We ran DD-PBE0 + transition-state theory with r2SCAN prefactors on interstitial Cl in amorphous In2O3 (mean over sites) (remark: a learned potential made the glass; not checked against measurements; a lower hop is often missed; one hop doesn't show how mobile it is) and found that its log10 of the lowest-barrier hop's rate per second (charge -1, Cl moves to another place, at 100 °C) is -10.7, its log10 of the lowest-barrier hop's rate per second (charge -1, Cl moves to another place, at 250 °C) is -3.9 and its log10 of the lowest-barrier hop's rate per second (charge -1, Cl moves to another place, at 400 °C) is -0.1.
We ran LAK on r2SCAN geometries on a Zn atom (bonded to 4 O; 3.76 Å from the defect) at an O vacancy (charge +2; the missing O was bonded to 2 Ga and 1 Zn; nearest metals Ga at 2.7 Å, Ga at 3.2 Å, Ga at 3.3 Å, Zn at 3.4 Å and Ga at 3.5 Å) in non-crystalline Ga-Zn oxide of metal composition Ga:Zn = 1:1 (remark: such values missed their lab check; a learned potential made the glass; includes a lasting rearrangement of the glass) and found that its quadrupole coupling C_Q of ⁶⁷Zn is 17.6 MHz.